First-principles data

We ran r2SCAN on Ra<sub>4</sub>Cu<sub>2</sub>Sc<sub>2</sub>O<sub>9</sub> in No. 69 and found that its ΔH<sub>f</sub> is -2.61 eV per atom.
When orthorhombic CuS₃SnY in Pnma is calculated with r2SCAN, the ΔH<sub>f</sub> is -1.18 eV per atom.
When Pt<sub>3</sub>AgZn<sub>2</sub> in No. 123 is calculated with r2SCAN, the ΔH<sub>f</sub> is -0.44 eV per atom.
When Mg<sub>2</sub>AuGaSe<sub>4</sub> in No. 121 is calculated with r2SCAN+rVV10, the ΔH<sub>f</sub> is -0.89 eV per atom.
When RbYBe<sub>2</sub>F<sub>8</sub> in No. 12 is calculated with r2SCAN, the ΔH<sub>f</sub> is -3.73 eV per atom.
When La<sub>4</sub>Ag<sub>3</sub>In in No. 166 is calculated with r2SCAN, the ΔH<sub>f</sub> is -0.36 eV per atom.
We ran r2SCAN on Y4Ru2Pt in R-3m and found that its ΔH<sub>f</sub> is -0.56 eV per atom.
When VP in No. 62 is calculated with r2SCAN, the ΔH<sub>f</sub> is -0.88 eV per atom. In experiments on VP (P63/mmc), the formation enthalpy is -255.2 kJ/mol (298 K).
When NaAl<sub>2</sub>O<sub>2</sub>(PO<sub>4</sub>) in No. 15 is calculated with r2SCAN, the ΔH<sub>f</sub> is -2.86 eV per atom.
When La<sub>2</sub>NiPdSb<sub>2</sub> in No. 187 is calculated with r2SCAN, the ΔH<sub>f</sub> is -1.10 eV per atom.
We ran r2SCAN+rVV10 on Cs3Dy3ZrS8 in R-3m and found that its ΔH<sub>f</sub> is -2.12 eV per atom.
When Hf<sub>7</sub>B<sub>6</sub>C<sub>3</sub> in No. 65 is calculated with r2SCAN, the ΔH<sub>f</sub> is -0.99 eV per atom.
When TaFeCoZn in No. 216 is calculated with r2SCAN, the ΔH<sub>f</sub> is -0.08 eV per atom.
We ran r2SCAN on FeNi<sub>6</sub>Sb in No. 123 and found that its ΔH<sub>f</sub> is -0.09 eV per atom.
We ran r2SCAN+rVV10 on C<sub>13</sub>H<sub>14</sub>O<sub>3</sub>S in No. 2 and found that its ΔH<sub>f</sub> is -0.24 eV per atom.
When Sc2Mn4Si3C3 in C2/c is calculated with r2SCAN, the ΔH<sub>f</sub> is -0.38 eV per atom.